Relaxed structures from a DFT study of the reaction CH3* → CH2* + H* on Ru/Si-terminated CsCl-type RuSi(110) precovered with 8.2 CH3 per nm²

They can include metastable forms and reference structures, such as a clean host or a free molecule. Learned potentials proposed many of the starting structures, and made any amorphous part.

A slab (C8H24Ru32Si32), relaxed in rev-vdW-DF2 with the first 32 atoms held:
96
Lattice="10.1525 0 0 -3.3842 9.5719 0 0 0 22.5" pbc="T T F"
Ru 0.846 1.196 6
Si 3.384 1.196 6
Ru 5.922 1.196 6
Si 8.46 1.196 6
Si 0 3.59 6
Ru 2.538 3.59 6
Si 5.076 3.59 6
Ru 7.614 3.59 6
Ru -0.846 5.982 6
Si 1.692 5.982 6
Ru 4.23 5.982 6
Si 6.768 5.982 6
Si -1.692 8.375 6
Ru 0.846 8.375 6
Si 3.384 8.375 6
Ru 5.922 8.375 6
Si 0 0 8.072
Ru 2.538 0 8.072
Si 5.076 0 8.072
Ru 7.614 0 8.072
Ru -0.846 2.393 8.072
Si 1.692 2.393 8.072
Ru 4.23 2.393 8.072
Si 6.768 2.393 8.072
Si -1.692 4.786 8.072
Ru 0.846 4.786 8.072
Si 3.384 4.786 8.072
Ru 5.922 4.786 8.072
Ru -2.538 7.179 8.072
Si 0 7.179 8.072
Ru 2.538 7.179 8.072
Si 5.076 7.179 8.072
Ru 5.919 1.206 9.979
Ru 7.654 3.61 10.023
Ru 0.823 8.376 10.014
Ru 0.913 1.192 10.111
Si 8.431 1.231 10.144
Ru 2.602 3.618 10.102
Si 5.115 3.553 10.146
Ru -0.887 5.997 10.071
Ru 4.229 6.073 10.115
Ru 5.995 8.414 10.135
Si 3.453 1.152 10.234
Si 0.002 3.605 10.153
Si 1.654 6.03 10.194
Si 6.771 5.996 10.164
Si 3.327 8.416 10.204
Si -1.627 8.353 10.283
Ru 5.937 4.76 12.033
Ru 7.516 0.148 12.055
Ru 4.359 2.349 12.114
Si 1.675 2.353 12.118
Ru 9.238 2.417 12.091
Ru 0.86 4.756 12.082
Ru 2.446 7.268 12.132
Si 8.467 4.747 12.177
Ru 7.597 7.119 12.242
Ru 2.583 0.021 12.282
Si 3.37 4.731 12.268
Si -3.294 9.468 12.273
Si 5.047 7.17 12.353
Si 6.759 2.494 12.829
Si -0.013 7.083 12.879
Si 5.127 0.052 12.983
C 9.282 0.597 13.815
H 8.189 0.351 13.958
H 9.378 1.699 14.053
H 3.904 2.871 14.055
C 3.587 3.962 14.066
H 3.074 7.054 14.111
C 4.204 7.148 14.115
C 2.39 0.344 14.442
C 7.335 7.081 14.418
H 2.621 3.949 14.597
H 9.764 0.113 14.681
C 6.867 2.863 14.731
H 4.348 4.457 14.681
H 4.552 6.297 14.713
C 0.239 6.446 14.706
H 4.399 8.07 14.671
H 1.351 0.401 14.774
H 2.88 1.274 14.754
H 1.249 6.029 14.838
H 7.216 6.049 14.779
H 6.462 7.644 14.758
C 5.392 0.003 14.898
H 7.207 3.901 14.873
H -1.938 7.517 14.895
H -0.492 5.662 14.954
H -0.521 9.092 14.987
H 6.453 0.149 15.145
H 7.591 2.211 15.245
H 5.899 2.747 15.236
H 1.703 8.61 15.325
H 4.827 0.79 15.415
H 0.119 7.252 15.447
